CoSi [P2_13], chemical (antisite) disorder, long-range order parameter 0.90, where 1 is ordered and 0 random, begun with parallel moments / PBEsol / mean absolute local magnetic moment: 0.05 μB / highest absolute value of the atom-resolved magnetic moments mi: 1.53 μB
Ni2Si [Pnma], randomly distributed Si vacancies, 12.0 per 100 lattice sites, or 36% of the Si sites, begun with parallel moments / LDA on PBEsol geometries (remark: the lattice partly rebuilt itself on relaxing; not fully relaxed) / mean absolute local magnetic moment: 0.00 μB / highest absolute value of the atom-resolved magnetic moments mi: 0.01 μB
Cu [Fm-3m], randomly distributed Co_Cu substitutional defects, 2.9 per 100 lattice sites, begun with parallel moments / LDA on PBEsol geometries (remark: a cell was relaxed with other moments than it ended with) / mean absolute local magnetic moment: 0.03 μB / highest absolute value of the atom-resolved magnetic moments mi: 1.26 μB
AlCo [Pm-3m], randomly distributed Co_Al substitutional defects, 2.8 per 100 lattice sites, or 6% of the Al sites, begun with parallel moments / LDA on PBEsol geometries / mean absolute local magnetic moment: 0.08 μB / highest absolute value of the atom-resolved magnetic moments mi: 1.51 μB
amorphous-phase Co20Si80, melt-quenched, begun with parallel moments / r2SCAN on PBEsol geometries (remark: not fully relaxed; this functional tends to overestimate metals' moments; a learned potential made the glass) / mean local moment magnitude: 0.00 μB / peak magnitude of the atomic magnetic moments: 0.37 μB
VSi2 [P6_222], randomly distributed Si vacancies, 5.8 per 100 lattice sites, or 9% of the Si sites, begun with parallel moments / PBEsol / mean absolute local magnetic moment: 0.00 μB / highest absolute value of the atom-resolved magnetic moments mi: 0.14 μB